First-principles data

HSE06+D3 gives AsSeCl in P21/m a lattice constant b of 3.720 Å, a lattice constant c of 6.537 Å, a density of 4.136 g/cm³, a mean distance to the nearest neighbour of 2.519 Å, a β of the conventional cell of 91.25 ° and a mean spacing of the layers of 6.252 Å.
PET-MAD-S 1.6 (machine-learned potential) predicts that Ag2Pt7 in P-31m has a lowest optical phonon at the zone centre (negative if imaginary) of 53.32 cm⁻¹.
BLYP predicts that zinc at the palladium position (Zn_Pd) (site 4 of 4) in InNb2Pd9 in P4/mmm (1 in 18) has a density of states within about 0.4 eV of the Fermi level of 0.838 states/eV per atom.
SOGGA predicts that Cd5Se3Te2 in R3m (remark: doubtful: it includes the strain energy of another functional's geometry) has an energy of formation of -0.4 eV per atom.
AM05 predicts that Co substituting for Pd in BaLaPd2Ga2 in P-3m1 (1 in 8) (remark: doubtful: it includes the strain energy of another functional's geometry) has a substitution energy of 1.3 eV.
r2SCAN+SOC gives AsCuGa2Se2 in Cmc2_1 a mean electron mass of 0.07 electron masses.
PBEsol gives silver at the copper position (Ag_Cu) in stannite Cu2GeS4Zn (1 in 8) a calculated widest gap near the Fermi level of 0.357 eV and a calculated gap between filled and empty levels of 0.357 eV. When undoped Cu2GeS4Zn (stannite, I-42m) is measured, the band gap is 2.25 eV (300 K, direct).
SevenNet-l3i5 (machine-learned potential) predicts that AsBr6CdTl in P312 (remark: without LO-TO splitting) has a top optical phonon of 170 cm⁻¹.
rMS-RPBEl predicts that a 2D sheet of Nb2Se3 in P3m1 (3 layers) (remark: doubtful) has a work function of 5.0 eV.
LDA predicts that selenium at the nitrogen position (Se_N) in CN in Pnnm (1 in 32) (remark: doubtful: it includes the strain energy of another functional's geometry) has a substitution energy of 9.7 eV.
r2SCAN+SOC predicts that CuPt8 in I4/mmm has a density of states within about 0.4 eV of the Fermi level of 1.126 states/eV per atom.
PBEsol predicts that tellurium at the chlorine position (Te_Cl) (site 2 of 2) in AsCl5Fr2 in I4mm (1 in 20) has a substitution energy of 3.0 eV.
PBEsol gives the (010) surface of BaScAuSe3 in P21/m (6.1 Å film) an electron affinity of 3.6 eV.
PBEsol predicts that the (1 0 0) facet of Hg2STe2Zn in I-4m2 (10.9 Å film) has an electron affinity of 4.5 eV.
PBEsol gives Pb3S2Te3Zn2 in Cm an elastic Debye temperature of 134.8 K and a hole mass (harmonic mean over directions) of 0.527 m_e.
SevenNet-0 (machine-learned potential) predicts that boron at the carbon position (B_C) in C2Ta3Zn in P6_3/mmc (1 in 16) has a substitution energy of 0.1 eV.